Crystal, System, Functional, Remark, Result
Al(CH3)3 adsorbed on Al-terminated θ-CuAl2(001) precovered with 1.6 hfac per nm², "1.83 nm² cell, hfac: hexafluoroacetylacetonate", rev-vdW-DF2, the surface itself rearranges, "shortest Al-Al bond length at the adsorbate/surface interface 2.71 angstrom; d_min(C–Al), adsorbate C to surface Al 2.20 angstrom; longest aluminum-carbon bond length in the adsorbate 2.18 angstrom"
Al(Me-amd)Cl2 adsorbed on Al/Sc-terminated Al3Sc(111), "Me-amd: N,N'-dimethylacetamidinate", rev-vdW-DF2, "a pose with a barely broken bond is lower; some starts fell apart, so it may be short-lived", "shortest Al-Al bond length at the adsorbate/surface interface 2.55 angstrom; d_min(Al–Sc), adsorbate Al to surface Sc 3.38 angstrom; d_min(N–Sc), adsorbate N to surface Sc 2.21 angstrom; d_min(Cl–Sc), adsorbate Cl to surface Sc 2.63 angstrom; d_Al–N of the adsorbed species 1.91 angstrom; longest carbon-nitrogen bond length in the adsorbate 1.48 angstrom"
Al(EtCp)(CH3)2 adsorbed on Al-terminated RuAl(100), -, rev-vdW-DF2, -, "shortest Al-Al bond length at the adsorbate/surface interface 2.50 angstrom; d_min(Al–Ru), adsorbate Al to surface Ru 2.70 angstrom; d_min(C–Al), adsorbate C to surface Al 2.10 angstrom; longest aluminum-carbon bond length in the adsorbate 2.37 angstrom; largest C-C bond length inside the adsorbate 1.59 angstrom"